At the r²SCAN+rVV10 level, Cl2 adsorbed on Ir(111), with a quarter layer of O in fcc hollows (2×2) (coverage 0.98 per nm², intact) (remark: not checked against measurements; at best metastable, as a reacted form is lower in r2SCAN+rVV10) shows an adsorption energy (negative if bound) of -1.10 eV.
According to RPBE//rev-vdW-DF2, RhCl(PF3)2 on NH-precovered Rh(111) (3.8 NH/nm²) (lateral cell area: 1.57 nm²) (remark: the same calculation in rev-vdW-DF2 missed its lab check on clean surfaces; it may split as it lands) has an adsorption energy (negative if bound) of -1.51 eV and a change in adsorption energy from the clean surface (positive if weaker) of -0.02 eV.
According to RPBE-D3//r²SCAN+rVV10, SiMe3(NMe2) adsorbed on fluorinated monoclinic HfO2(-111), with 18.3 F per nm² (coverage 0.76 per nm², intact) (remark: not checked against measurements; the surface is metastable, as it has a lower form; a bond of the surface opens) has an adsorption energy (negative if bound) of -1.54 eV.
According to RPBE-D3//r²SCAN+rVV10, α-cristobalite SiO2(101) with 4.9 Si-H per nm² and adsorbed H2O (molecular adsorption, coverage 0.61 nm⁻²) (remark: not checked against measurements) has an adsorption energy (negative if bound) of -0.20 eV.